Simulation summary

clean (110) surface of tungsten, W atom (in ClOW; bonded to O and Cl, and to 3 W of the surface) of reacted WOCl4 (split into ClOW (on W) and 3 × Cl (on W)), surface coverage 0.88 nm⁻²
functional: r2SCAN+rVV10
remark: other products may be lower
bond length W-O: 1.87 Å
bond length W-Cl: 2.37 Å
shortest bond length W-W (to the surface): 2.54 Å
longest bond length W-W (to the surface): 2.97 Å
height above the adsorbate-free surface's top heavy atom: 2.0 Å